crystal & symmetry & functional & result \\
\hline
tetragonal Al$_{2}$NiRu & P4/mmm & LDA & density of states N(E) averaged over approximately E$_{F}$ ± 0.2 eV 0.350 states/eV per atom; ⟨v$_{F}$⟩ 5.319 10⁵ m/s \\
tetragonal Pd$_{2}$LaSb$_{2}$ & P4/nmm & LDA & density of states N(E) averaged over approximately E$_{F}$ ± 0.2 eV 0.355 states/eV per atom \\
orthorhombic WNbO$_{4}$ & Cmmm & LDA & density of states N(E) averaged over approximately E$_{F}$ ± 0.2 eV 0.484 states/eV per atom \\
In3NPAs & P3m1 & PBEsol & density of states N(E) averaged over approximately E$_{F}$ ± 0.2 eV 0.120 states/eV per atom \\